First-principles data

| Compound | System | Method | Remark | Result |
|---|---|---|---|---|
| dimerized Si(100) (2×1) with a single H chemisorbed on every dimer atom | one impact of a neutral 5 eV H atom, 0° incidence, line of flight 1.92 Å from Si located 1.2 Å under the top and 0.14 Å from Si located 2.5 Å under the top, surface temperature 0 K | r²SCAN molecular dynamics | one trajectory, not a mean | greatest depth of the H (below the host's highest atom, negative above it) 1.47 Å; closest approach of the projectile to any H atom 1.37 Å; closest approach of the projectile to any Si atom 1.01 Å; greatest recoil energy of any of the slab's Si atoms 0.69 eV; greatest recoil energy of any of the slab's H atoms 0.05 eV |
| bare MgO(100) slab | one impact of a neutral 5 eV H atom, incident along the normal, aimed at a point 0.1 Å from the highest Mg atom, on a line that passes 0.10 Å from Mg at the top and 0.09 Å from O 2.1 Å below the top, slab at 0 K | r²SCAN molecular dynamics | one trajectory, not a mean | greatest depth of the H (below the host's highest atom, negative above it) -1.02 Å; closest approach of the projectile to any Mg atom 1.09 Å; closest approach of the projectile to any O atom 2.21 Å; greatest recoil energy of any of the slab's Mg atoms 0.61 eV; greatest recoil energy of any of the slab's O atoms 0.10 eV |